{"compound": "(110) Y₃Au₂Zn surface", "space_group": "P4/mmm", "system": "7.5 Å thick film", "method": "HSE06 hybrid DFT", "remark": "doubtful", "DOS within ~0.2 eV of E_F [states/eV per atom]": 0.771}
{"compound": "(110) IrCoCuAl surface", "space_group": "F-43m", "system": "8.2 Å thick film", "method": "HSE06 hybrid DFT", "DOS within ~0.2 eV of E_F [states/eV per atom]": 0.334, "spin polarisation in the vicinity of the Fermi level [%]": -1.41, "largest single-site spin moment (m_max) [Bohr magnetons]": 2.092}